Calculated properties

VPd2, (100) film, about 12 Å thick / HSE06 hybrid DFT / density of states N(E) averaged over approximately E<sub>F</sub> ± 0.2 eV: 0.573 states/eV per atom
TiVC [I-42d, tetragonal], (110)-oriented surface, 4.8 Å film / WC (remark: doubtful: the cells may be in different spin or electronic states, so their differences needn't come from the stated change) / density of states N(E) averaged over approximately E<sub>F</sub> ± 0.2 eV: 1.046 states/eV per atom
CaAu3Zn3 [P63/m], (0001) surface, 8.4 Å film / HSE12 / density of states N(E) averaged over approximately E<sub>F</sub> ± 0.2 eV: 0.310 states/eV per atom
CaIn2Ga2 [I4/mmm], (100) surface, 4.6 Å film / r2SCAN meta-GGA (remark: doubtful) / density of states N(E) averaged over approximately E<sub>F</sub> ± 0.2 eV: 0.506 states/eV per atom
LaRuSn<sub>3</sub> [I4mm, tetragonal], (100)-oriented surface, 9.5 Å film / DFT (PBEsol) (remark: doubtful) / density of states N(E) averaged over approximately E<sub>F</sub> ± 0.2 eV: 0.600 states/eV per atom
LaSc<sub>2</sub>Ni [P4/mmm, tetragonal], (110)-oriented surface, 11.4 Å film / DFT (PBEsol) / density of states N(E) averaged over approximately E<sub>F</sub> ± 0.2 eV: 1.345 states/eV per atom
LuFe<sub>4</sub>Ge<sub>2</sub>, (100) surface slab, about 10 Å thick, with Si for the outermost Ge / HSE06 hybrid DFT / density of states N(E) averaged over approximately E<sub>F</sub> ± 0.2 eV: 0.387 states/eV per atom / spin polarization near the Fermi level: -10.27 % / maximum local spin moment: 3.016 μB
MnFe<sub>2</sub>Ni [P3m1, trigonal], (11-20)-oriented surface, 3.7 Å film / DFT (PBEsol) / density of states N(E) averaged over approximately E<sub>F</sub> ± 0.2 eV: 1.150 states/eV per atom / spin polarization near the Fermi level: -36.68 % / maximum local spin moment: 3.828 μB